{"compound": "CH3OH adsorbed on Ru(10-15) precovered with 1.2 chd per nm²", "system": "1.69 nm² cell, chd: 1,3-cyclohexadiene", "method": "rev-vdW-DF2", "net QTAIM charge on the adsorbate [e]": -0.02, "work function shift upon adsorption [eV]": -0.20, "highest-frequency harmonic mode of the adsorbate [cm-1]": 3260}
{"compound": "single rhenium atom on the (0001) face of zinc", "method": "transition-state theory on r2SCAN+rVV10", "remark": "this method missed its lab check on barriers; functionals disagree on its spin", "adatom hop rate per path along the easy diffusion direction at 25 °C [s⁻¹]": 0.014, "adatom hop rate per path along the easy diffusion direction at 100 °C [s⁻¹]": 11, "adatom hop rate per path along the easy diffusion direction at 250 °C [s⁻¹]": 24000, "adatom hop rate per path along the easy diffusion direction at 400 °C [s⁻¹]": 1.7e+06}